First-principles data

F2INaO2(010) slab (Cmcm, orthorhombic), top layer 2 O, then IF2 by r²SCAN → outer atoms move out from slab middle (O) 0.01 Å
zinc-blende GaAs (F-43m), Te on As's site next to a vacancy of As by HSE06 (remark: Te_As–v_As can rearrange into a lower defect) → metastable transition level above valence band (+2/+1) 0.67 eV, metastable transition level below conduction band (+2/+1) 0.68 eV
ZnNi4O5 (Immm), (011) surface, ending in half a plane of Zn over O by r2SCAN+U → moment within spheres of topmost atoms (Ni) 1.64 μB
α-Al2O3 (R-3c, rhombohedral), carbon incorporated on the aluminum sublattice neighboring carbon incorporated on the aluminum sublattice by r²SCAN (remark: the host may rearrange around C_Al–C_Al(0); C_Al–C_Al(0) may not be converged) → binding energy (positive if they attract) (C_Al(0) + C_Al(0) → C_Al–C_Al(0)) 4.98 eV
AgP2ScSe6 (P-31c, trigonal), iodine incorporated on the selenium sublattice by r2SCAN+rVV10 with HSE06 band edges (remark: further charges may be stable) → emission width at 300 K (electron capture at charge +1) 0.41 eV
ordered Cs0.75Na0.25Pb(010) slab (Cmcm, orthorhombic), top layer Cs, then 2 Pb by r²SCAN → surface energy 0.25 J/m²
C15 ScAl2 (Fd-3m), (111) surface, ending in 3 Al over Sc by r²SCAN → work function 4.37 eV
Nb2PtRuSn2(110) slab (I-42d, tetragonal), top layer Nb2PtRuSn2, then Nb2PtRuSn2 by r²SCAN → calculated gap at face 0.00 eV
In4O9Sc2 (P-3c1, trigonal), vacancy on the indium sublattice, 4d (1/3, 2/3, z) with z = 0.02 by r2SCAN with HSE06 band edges (remark: further charges may be stable) → zero phonon line (electron capture at charge -2) 2.10 eV, relaxation energy (electron capture at charge -2) 1.14 eV, mean phonon energy (electron capture at charge -2) 56 meV, lower bound on the Huang Rhys factor (electron capture at charge -2) 20.5, classical barrier to nonradiative capture (electron capture at charge -2) 0.20 eV, emission peak if radiative (electron capture at charge -2) 0.96 eV
antiperovskite AlCe3N(100) slab, top layer Ce2N, then CeAl by r²SCAN → work function 2.61 eV
MgO4W (C2/c, monoclinic) by HSE06 → calculated layer band gap 5.74 eV
SrFeTeO6 (C2), (001) surface, ending in half a plane of Sr over O by r²SCAN → mean surface energy 0.94 J/m², mean tensile surface stress averaged over directions -1.0 N/m